{"formula": "antipolar Pbca Hf₀.₅Zr₀.₅O₂ (201) slab in vacuum (5 cation layers)", "case": "indexed on a 10.0 × 5.2 × 5.1 Å cell, Hf and Zr in alternate planes, bare", "xc": "r2SCAN+rVV10", "remark": "not checked against measurements; it may have no barrier to the lower form; only metastable", "mean QTAIM charge of the cations in cation plane 1 from the surface with the higher vacuum level [e]": 2.59, "mean QTAIM charge of the cations in cation plane 2 from the surface with the higher vacuum level [e]": 2.65, "mean QTAIM charge of the cations in cation plane 3 from the surface with the higher vacuum level [e]": 2.66, "mean QTAIM charge of the cations in cation plane 4 from the surface with the higher vacuum level [e]": 2.65, "mean QTAIM charge of the cations in cation plane 5 from the surface with the higher vacuum level [e]": 2.59}
{"formula": "isolated slab with 6 metal-atom layers built from bulk P42/nmc HfO₂ in the (001) orientation", "case": "indexed on a 3.6 × 3.6 × 5.2 Å cell, with 1 × (O replaced by 2 F) on each face per 25 Å² cell", "xc": "r2SCAN+rVV10", "remark": "not checked against measurements; the film left that phase as it relaxed, and what it became depends on the search", "mean cation q_Bader (cation layer 1 from the surface, two-face average) [e]": 2.67, "mean cation q_Bader (cation layer 2 from the surface, two-face average) [e]": 2.66, "mean cation q_Bader (cation layer 3 from the surface, two-face average) [e]": 2.66}
{"formula": "slab model of the monoclinic ZrO₂ (-111) surface (P21/c, free-standing, 5 cation layers)", "case": "with 4 HF taken up on each face per 44 Å² cell", "xc": "r2SCAN+rVV10", "remark": "not checked against measurements", "mean cation q_Bader (cation layer 1 from the surface, two-face average) [e]": 2.72, "mean cation q_Bader (cation layer 2 from the surface, two-face average) [e]": 2.67, "mean cation q_Bader (cation layer 3 from the surface, two-face average) [e]": 2.67}